Computed values

BeMg₃S₂Te₂ (R3m) / DFT-r2SCAN (remark: without LO-TO splitting) / highest-frequency Γ mode without LO–TO splitting: 568 cm⁻¹
CuPt₅Si (P4/mmm) / PET-OMat-S (machine-learned potential) (remark: without LO-TO splitting) / highest-frequency Γ mode without LO–TO splitting: 360 cm⁻¹
YRhC (P42/mmc) / HSE12s (remark: without LO-TO splitting) / highest-frequency Γ mode without LO–TO splitting: 810 cm⁻¹
C₂₀H₁₀N₄S₂ (P-1), 3 GPa / r²SCAN+D3(BJ) (remark: without LO-TO splitting) / highest-frequency Γ mode without LO–TO splitting: 3258 cm⁻¹